Simulation summary

With r2SCAN+rVV10, we obtain for Y$_{2}$GaBi [Cmcm] a spectral reflectance R(λ) at 450 nm of 40 %, a spectral reflectance R(λ) at 550 nm of 44 %, a spectral reflectance R(λ) at 633 nm of 45 % and a spectral reflectance R(λ) at 650 nm of 44 %.
Calculations on Y8PSe4S3 [R-3m] with r2SCAN yield a spectral reflectance R(λ) at 450 nm of 14 %, a spectral reflectance R(λ) at 550 nm of 51 %, a spectral reflectance R(λ) at 633 nm of 67 % and a spectral reflectance R(λ) at 650 nm of 69 %.